* defect chalcopyrite CdGa2Te4 (I-4): G0W0 with the Wannier-Mott model (from r2SCAN) energy of the lowest direct exciton by G0W0 and the Bethe-Salpeter equation 2.26 eV
* Cs2NiF6 (Fm-3m): G0W0 with the Bethe-Salpeter equation (from r2SCAN) energy of the lowest direct exciton by G0W0 and the Bethe-Salpeter equation 1.36 eV, theoretical binding energy of the exciton that the optical gap counts 4.68 eV